DFT results

PET-OMAD-S (machine-learned potential) gives tetragonal Pt6MoZn in #123 an average volume per atom of 14.7 Å3/atom.